Ti2ZnN MAX phase; WC; density of states within about 0.4 eV of the Fermi level: 0.543 states/eV per atom
Mg4RhPd2Au in R-3m, neutral Au vacancy, 32-atom cell; DFT (PBEsol); density of states within about 0.4 eV of the Fermi level: 0.373 states/eV per atom
Hf3Si2 in P4/mbm; DFT (PBEsol); density of states within about 0.4 eV of the Fermi level: 0.652 states/eV per atom
W4Ru3Ir in Fmm2; r2SCAN meta-GGA; density of states within about 0.4 eV of the Fermi level: 0.932 states/eV per atom; energy of mixing from WIr and WRu in the Pmma structure: -2.884 meV/atom
Ag3Cu4 in R3, neutral vacancy on the Ag sublattice (V(Ag)), 28 atoms per supercell; DFT-LDA; density of states within about 0.4 eV of the Fermi level: 0.293 states/eV per atom
ScRhAu2 in P4/mmm, Sc-site Mg (Mg(Sc)), on 1 of 8 sublattice sites; HSE06 hybrid DFT; density of states within about 0.4 eV of the Fermi level: 0.109 states/eV per atom
MgNi2IrO6 in R3, neutral vacancy on the Ni sublattice (V(Ni)) (site 2 of 2), 40 atoms per supercell; DFT (PBEsol); density of states within about 0.4 eV of the Fermi level: 0.608 states/eV per atom; net spin moment of the cell: 0.061 μB; largest spin moment on one atom: 0.632 μB
Zr10IrSb5 in C2, neutral vacancy on the Sb sublattice (V(Sb)) (next to 2 Ir and 8 Zr), 32 atoms per supercell; optPBE-vdW; density of states within about 0.4 eV of the Fermi level: 0.916 states/eV per atom
In2Al4N3P3 in Cm, P-site Se (Se(P)) (next to 2 Al and 2 In), 8.33% Se doping; HSE06 hybrid DFT; density of states within about 0.4 eV of the Fermi level: 0.052 states/eV per atom
SnSb3 in Pmm2, neutral vacancy on the Sb sublattice (V(Sb)) (next to 6 Sb), 32 atoms per supercell; DFT (PBEsol) (remark: doubtful: it relaxed to a cell whose proportions differ from the given one's by over 8%); density of states within about 0.4 eV of the Fermi level: 0.507 states/eV per atom
Ta9ReSi17 in C2; r2SCAN+SOC; density of states within about 0.4 eV of the Fermi level: 0.332 states/eV per atom
TaW2MoS8 in P1, neutral S-on-W antisite (site 1 of 2), 24-atom cell; DFT-LDA; density of states within about 0.4 eV of the Fermi level: 0.187 states/eV per atom
Ca2PtAl3 in R-3m, neutral C at an interstitial site (C(i)), 24 atoms per supercell; HSE06 hybrid DFT; density of states within about 0.4 eV of the Fermi level: 0.347 states/eV per atom
CaCuBi in P6_3mc, Bi-site Sb (Sb(Bi)), on 1 of 8 sublattice sites; r2SCAN meta-GGA (remark: doubtful: it relaxed to a cell whose proportions differ from the given one's by over 8%); density of states within about 0.4 eV of the Fermi level: 0.151 states/eV per atom
SrRhGa3 in I4mm; r2SCAN+D3(BJ)-ATM; density of states within about 0.4 eV of the Fermi level: 0.461 states/eV per atom
4H(b)-tantalum(IV) selenide, Se-site Sb (Sb(Se)) (site 2 of 2), on 1 of 32 sublattice sites; rev-vdW-DF2 (remark: doubtful: the cells may differ in a second way, such as a distortion that only some of them made, so their differences needn't come from the stated change); density of states within about 0.4 eV of the Fermi level: 0.574 states/eV per atom